Computed values

According to DFT (PBEsol), SrZrO3 (Pm-3m) (on the lattice of SrTiO3) has a mean NN distance of 2.108 Å and a mean distance d_avg of the 6 nearest atoms from the Zr site of 1.946 Å.

At the PBE+D3(BJ) level, Ti2S3Se (Cm, No. 8) (same cell size and shape as Mo2S3Se) shows a mean NN distance of 2.388 Å and a mean distance d_avg of the 6 nearest atoms from the Ti site of 2.427 Å.

According to Stillinger-Weber (force field), Hg2SeTe (P3m1, No. 156) has a lowest zone-centre optic mode frequency (negative when imaginary) of 41.24 cm^-1.

At the revTPSS level, ZrSi (zirconium monosilicide) (Cmcm, No. 63) shows a calculated band gap of 0.00 eV. When ZrSi (B27, Pnma) is measured, the band gap is 0 eV (metallic, no gap).

According to DFT (PBEsol), SiS2 (silicon(IV) sulfide) (Pa-3, No. 205) has a cell length a of 5.691 Å, a volumetric mass density of 3.323 g cm⁻³ and a mean NN distance of 2.328 Å. In the lab, SiS2 (orthorhombic, Ibam) shows a density of 2.04 g/cm³.

According to PET-MAD-S 1.6 (machine-learned potential), cubic aluminium arsenide has a polycrystalline shear modulus in the Voigt-Reuss-Hill approximation of 40.01 GPa, a polycrystalline Young's modulus (Hill) of 100.4 GPa and an energy relative to the P63/mmc phase of -322.4 meV per atom. Experiment gives it a shear modulus of 42.4 GPa and a Young's modulus of 116 GPa.

According to HSE06@PBE, Al4P2AsSb (Pmm2, No. 25) has a calculated band gap of 1.12 eV.

According to SevenNet-l3i5 (machine-learned potential), Al2PAs (P3m1, No. 156) (uniaxial [0001] strain of -2.4%, laterally clamped) has an energy relative to the unstrained structure of 5.661 meV per atom and a σ (uniaxial, tension positive) of -3.477 GPa.